SevenNet-l3i5 (machine-learned potential) predicts that FeCo3 (P-3m1) has a bulk modulus of 195 GPa.
r2SCAN predicts that SrPtIn (P2_13) has a lattice constant a of 7.033 Å, a density of 7.591 g/cm³, a mean distance to the nearest neighbour of 2.827 Å and a shortest distance between two atoms of 2.627 Å.
r2SCAN predicts that the neutral Cs vacancy (11-fold site) in Cs2Sb (Pnma) (simulation box of 48 atoms) (remark: doubtful: the result may have an error that comes from the set-up or the analysis) has a largest spin moment on one atom of 0.063 μB.
r²SCAN+SOC gives Y3PtZn2 (P-3m1) a volume of 21.9 Å³/atom.